First-principles data

[GGA-PBEsol] calcium iron silver silicide CaFeAgSi2 (space group I-4m2) (remark: not the ground state): average volume per atom = 16.9 A^3/atom
[HISS] C26H26Br2N2S3 (space group P-1): CBM effective mass = 1.73 m_0
[vdW-DF-C09] intermetallic WIr2 (space group C2/m), at the lattice parameters of WCo2: density of states within about 0.2 eV of the Fermi energy = 0.610 states/eV per atom
[GGA-PBEsol] magnesium iron arsenide MgFe6As4 (space group P-6m2): lattice parameter along the a axis = 6.797 Å, c lattice constant = 3.507 Å, crystal density = 7.800 g/cm³, mean nearest-neighbour distance = 2.364 Å
[rVV10] iron iodide FeI4 (space group I-42m): density of states within about 0.2 eV of the Fermi energy = 0.732 states/eV per atom, DOS spin polarization near E_F = 93.10 %, polycrystalline shear modulus in the Voigt-Reuss-Hill approximation = 4.36 GPa, E_Hill = 12.00 GPa, elastic stiffness c11 = 19.94 GPa, elastic stiffness c12 = 13.16 GPa
[TM] AgMg5 (space group I4/mcm), on the lattice of AgCd5: density of states within about 0.4 eV of the Fermi energy = 0.387 states/eV per atom
[r²SCAN] intermetallic RuCo4Ni3 (space group C2/m): average volume per atom = 11.1 A^3/atom
[r²SCAN] Ge3Si2C (space group Cm): density of states within about 0.2 eV of the Fermi energy = 0.060 states/eV per atom
[HSE] mercury indium gallium selenide HgInGa4Se8 (space group P-42m), ε_biax = -0.5% in the (001) plane: computed VBM–CBM gap = 0.00 eV
[r²SCAN] TiPtSi2 (space group Pmmm), -3% uniaxial strain along [010]: longest center-to-vertex distance in the Ti coordination polyhedron = 2.841 Å, mean transverse normal strain = 1.624 %
[r²SCAN] Ag3Zn2F7 (space group I4/mmm), at 16 GPa: average volume per atom = 11.6 A^3/atom
[PET-OMAD-S (machine-learned potential)] tantalum indium carbide Ta5In2C3 (space group R-3m) (remark: without LO-TO splitting): highest optical phonon frequency at Γ = 693 cm⁻¹
[PBEsol+DMFT] yttrium manganese nickel arsenide Y2MnNi4As3 (space group P-4m2), at the lattice parameters of Y2MnNi4P3: computed VBM–CBM gap = 0.00 eV
[r²SCAN] niobium vanadium boride NbVB2 (space group Amm2): average volume per atom = 10.3 A^3/atom
[PET-OMat-S (machine-learned potential)] gamma-Ge2SiN4, ε_biax = -2.25% in the (001) plane: strain energy = 15.17 meV per atom, average of the two in-plane principal stresses (tension taken as positive) = -11.71 GPa
[HSEsol] bcc Sb: computed VBM–CBM gap = 0.00 eV [measured: Sb (amorphous): band gap 0.1 eV]
[TASK] ilmenite-type ZnSnO3 (space group R-3), [0001] axis strained by -3%, remaining dimensions unchanged (remark: doubtful): hole effective mass (harmonic mean over directions) = 3.050 m_0
[HSE] osmium boride Os2B3 (space group P6_3/mmc): computed VBM–CBM gap = 0.00 eV
[SCAN] ordered In0.625Ga0.375Se (space group Pm), at the lattice parameters of In5Ga3S8: hole effective mass (harmonic mean over directions) = 1.200 m_0
[TM] W3ZrS7Te (space group P3m1), at 1 GPa (remark: doubtful: the average over energy may be far from the value at the Fermi level itself, and can even change the other way): density of states within about 0.4 eV of the Fermi energy = 0.159 states/eV per atom
[HSE06+D3] Kr (space group P6_3/mmc), under 4 GPa: average volume per atom = 33.5 A^3/atom
[r2SCAN+D3(BJ)] GeAsSe (space group Pnna), ε_biax = +2.25% in the (001) plane: strain energy = 7.322 meV per atom, average of the two in-plane principal stresses (tension taken as positive) = 2.017 GPa
[r2SCAN+rVV10] manganese germanide Mn8Ge (space group I4/mmm): density of states within about 0.2 eV of the Fermi energy = 1.075 states/eV per atom
[r²SCAN] intermetallic Ta3PdAu2Zn6 (space group Cmmm): density of states within about 0.4 eV of the Fermi energy = 0.367 states/eV per atom, polycrystalline shear modulus in the Voigt-Reuss-Hill approximation = 55.58 GPa, E_Hill = 149.1 GPa, Poisson's ratio (Voigt–Reuss–Hill average) = 0.341, polycrystalline longitudinal elastic wave velocity v_l = 4.233 km s⁻¹, transverse elastic wave velocity in the polycrystal = 2.078 km s⁻¹